compound	space group	system	method	remark	principal ¹¹⁵In hyperfine value (smallest in size) [MHz]	principal ¹¹⁵In hyperfine value (middle in size) [MHz]	principal ¹¹⁵In hyperfine value (largest in size) [MHz]
bixbyite In2O3	Ia-3	Al substituting for In, charge +1, spin 1/2, on the In site with 6 O at a mean 2.19 Å, about C2 symmetry, nucleus: In with 6 O at 2.16 to 2.33 Å, 2.33 Å from the atom with the most spin, mean of 2 alike	HSE06	the isotropic part lacks core polarization	-35.8	-36.3	-40.5
InGaZnO4 (indium gallium zinc oxide)	P2/m	defect pair of Hf substituting for In and a native O interstitial, Ga and Zn ordered in rows, charge 0, spin 1/2, on the In site with 6 O at a mean 2.19 Å, about Cs symmetry, nucleus: In with 6 O at 2.13 to 2.28 Å, 3.04 Å from the atom with the most spin, mean of 2 alike	HSE06	this charge is never the stable one; the isotropic part lacks core polarization	-11.1	-11.3	-11.9